Simulation summary

AgPd$_2$Ni [P4/mmm] by DFT (r2SCAN) → largest spin moment within a sphere 1.08 μB
CoAgSe$_2$ [P2$_1$/m] by DFT (r2SCAN) → interband onset 0.87 eV, sunlight absorbed by an opaque piece 58 %, daylight through a 10 nm film 28 %, width of hyperbolic range 0.00 eV, mean interband ε2 from 800 to 2500 nm 5.4
MnCdMgTe$_3$ [P3m1] by r²SCAN+rVV10 → formation energy -0.69 eV per atom
Ba6Te5 [C2/m] by r²SCAN+rVV10 → calculated band gap with spin-orbit coupling 0.00 eV
Sr4CaAu5 [P4/mmm] by DFT (r2SCAN) → interband ε2 (3 eV) 7.9, interband ε2 (5 eV) 4.5
NH$_4$FrF$_2$ [Pnma] by DFT (r2SCAN) → r2SCAN gap without the coupling 6.00 eV
Ca$_4$GeAs [P4/mmm] by DFT (r2SCAN) → bulk modulus 41 GPa
PuCs$_2$I$_5$Cl [Cm] by r²SCAN+U → mean Bader basin volume (Cs) 42.8 Å³, mean Bader basin volume (Pu) 20.4 Å³, mean Bader basin volume (I) 54.0 Å³, mean Bader basin volume (Cl) 38.5 Å³
V$_5$ZrP$_3$ [P2$_1$/m] by DFT (r2SCAN) → field gradient Vzz (Zr) -2.35 ×10²¹ V/m², field gradient's asymmetry (Zr) 0.67, quadrupole coupling size (Zr) 10.0 MHz, highest NQR line (Zr) 2.79 MHz
Bi$_2$InFr [C2/c] by r²SCAN+rVV10 → calculated band gap with spin-orbit coupling 0.00 eV
FeRbSeS [C2/m] by hybrid DFT (HSE06) → calculated least direct gap 2.26 eV
Cu$_2$BiF$_8$ [I422] by DFT (r2SCAN) → magnetisation 0.077 T, spin polarisation at Fermi level 100 %
Ag$_4$MgCa [F-43m] by DFT (r2SCAN) → reflectance (450 nm) 54 %, reflectance (550 nm) 78 %, reflectance (633 nm) 81 %, reflectance (650 nm) 82 %
SnMnO$_4$ [I4$_1$md] by r²SCAN+U → field gradient Vzz (Mn) 2.15 ×10²¹ V/m², field gradient's asymmetry (Mn) 0.49, quadrupole coupling size (Mn) 17.2 MHz, highest NQR line (Mn) 4.94 MHz, field gradient Vzz (Sn) 8.65 ×10²¹ V/m², field gradient's asymmetry (Sn) 0.14
Ga$_9$Pt$_4$Sc$_{11}$ [Cmmm] by DFT (r2SCAN) → states at the Fermi level per eV per atom of its element (Sc 3d) 0.60, states at the Fermi level per eV per atom of its element (Pt 5d) 0.12, states at the Fermi level per eV per atom of its element (Ga 4s) 0.027, states at the Fermi level per eV per atom of its element (Ga 4p) 0.23
Ba(ClO$_4$)$_2$·3H$_2$O [P6$_3$/m] by DFT (r2SCAN) → bulk over shear modulus 2.66, longitudinal sound speed 3.75 km/s, transverse sound speed 1.87 km/s, mean sound speed 2.10 km/s, Debye temperature 281 K, minimum lattice thermal conductivity 0.84 W/(m K)
BaC$_2$O$_2$N$_2$ [R-3c] by DFT (r2SCAN) → electron density of states mass 5.4 m_e, effective density of conduction states at 300 K 3.2e+20 per cm³, distance to the next conduction band 0.00 eV, hole mass 15 m_e, hole density of states mass 19 m_e, effective density of valence states at 300 K 2e+21 per cm³
TaNb6Ir [Cmmm] by DFT (r2SCAN) → field gradient Vzz (Ta) 19.5 ×10²¹ V/m², field gradient's asymmetry (Ta) 0.18, quadrupole coupling size (Ta) 1491 MHz, highest NQR line (Ta) 318 MHz
PtCo$_3$ [I4/mmm] by DFT (r2SCAN) → reflectance (450 nm) 62 %, reflectance (550 nm) 62 %, reflectance (633 nm) 65 %, reflectance (650 nm) 66 %
InNi$_2$Er$_4$Ge$_4$ [C2/m] by DFT (r2SCAN) → resistivity times mean free path along worst axis 43.3 ×10⁻¹⁶ Ω m²
CoMgO$_3$ [P-1] by r²SCAN+U → electron density of states mass 12 m_e, effective density of conduction states at 300 K 1e+21 per cm³, distance to the next conduction band of its spin 0.30 eV, hole mass 3.2 m_e, hole density of states mass 5.1 m_e, effective density of valence states at 300 K 2.9e+20 per cm³
MoO3 [Cmcm] by r²SCAN+rVV10 → electron mass within layers 0.19 m_e, electron density of states mass 0.96 m_e, effective density of conduction states at 300 K 2.3e+19 per cm³, distance to the next conduction band 0.12 eV, hole mass 1.7 m_e, hole mass within layers 1.1 m_e
ZnMg$_3$Ba [P2$_1$/m] by DFT (r2SCAN) → absorption of a small sphere in water (400 to 700 nm) 20 μm²/μm³, absorption of a small sphere in water (700 to 1350 nm) 4.4 μm²/μm³
ZnY$_4$PSe$_2$ [P2/m] by DFT (r2SCAN) → electrons per atom (filled shells, Se 4p) 4.6, band centre from the Fermi level (filled shells, Se 4p) -4.45 eV
Bi$_3$InPt$_4$Ba$_2$ [P-4m2] by r²SCAN+rVV10 → resistivity times mean free path along worst axis 49.2 ×10⁻¹⁶ Ω m²
LuRh4B4 [I41/acd] by DFT (r2SCAN) → absorption of a small sphere in water (400 to 700 nm) 14 μm²/μm³, absorption of a small sphere in water (700 to 1350 nm) 5.6 μm²/μm³
Pt$_2$Ru$_2$Ni [I4/mmm] by DFT (r2SCAN) → states at the Fermi level per eV per atom of its element (Ni 3d) 1.57, states at the Fermi level per eV per atom of its element (Ru 4d) 0.98, states at the Fermi level per eV per atom of its element (Pt 5d) 0.57
TaZr$_3$Se$_8$ [R-3m] by r²SCAN+rVV10 → resistivity times mean free path along worst axis 95.5 ×10⁻¹⁶ Ω m²
Sn$_2$Pt$_9$Cr [P4/mmm] by DFT (r2SCAN) → calculated band gap 0.00 eV
ordered Hf$_{0.5}$Zr$_{0.5}$AuGa [P-6m2] by DFT (r2SCAN) → interband ε2 (0.5 eV) 0.07, interband ε2 (0.75 eV) 5.5, interband ε2 (1 eV) 25, interband ε2 (1.25 eV) 27, interband ε2 (1.5 eV) 19, interband ε2 (2 eV) 28
RbGe$_2$Cl$_5$ [Cmcm] by r²SCAN+rVV10 → electron mass within layers 0.20 m_e, electron density of states mass 1.3 m_e, effective density of conduction states at 300 K 3.9e+19 per cm³, distance to the next conduction band 0.00 eV, hole mass 0.54 m_e, hole mass within layers 0.37 m_e
Au$_4$Y$_3$Gd [Pm] by DFT (r2SCAN) → states at the Fermi level 0.75 per eV per atom